Simulation summary

Within DFT (PBEsol), the band of the antisymmetric stretch of H bonded to two Si (one mode per cell) at the reacting site after the step Si2H5* → SiH* + SiH4(g) (at two bonded surface atoms (Si-Si2H5 and Si-H)) on otherwise H-passivated (110) surface of Si (simulation cell of 1.3 nm²) (remark: not checked against measurements; the product may have lower forms; rough, from few k-points) is found to have an infrared intensity (per cell, summed over both in-plane directions) of 470 km/mol.

Within DFT (PBEsol), the band of the symmetric C-H stretch of CH3 bonded to Si (9 modes per cell) on amorphous SiO₂ with 2.1 OSiMe3/nm² and 2.1 OH/nm² (simulation cell of 1.5 nm²) (remark: not checked against measurements; one small patch, and a learned potential made the glass) is found to have an infrared intensity (per cell, field normal to the surface) of 10 km/mol.